compound	space group	system	method	remark	result
TiAl3-type Pd$_3$In	No. 139	Cu-on-In substitution, 1 in 8	DFT-r2SCAN	doubtful	substitution energy 1.98 eV
orthorhombic TaNi$_5$	No. 65	Hf-on-Ta substitution, 1 in 6	DFT-PBEsol	doubtful: two programs disagree under PBEsol	substitution energy -0.31 eV
rhombohedral Nb$_2$Fe$_3$Co	No. 166	Pt-on-Co substitution, 1 in 4	MS-B86bl	-	electronic DOS in a window of about ±0.4 eV centered on the Fermi energy 1.129 states/eV per atom; degree of spin polarisation around E$_F$ -2.85 %; cell spin magnetic moment 19.52 Bohr magnetons; largest local magnetic moment (spin contribution) 1.917 Bohr magnetons
tetragonal CoPtNi$_2$	No. 99	Ir-on-Pt substitution, 1 in 8	DFT-r2SCAN	-	substitution energy 0.41 eV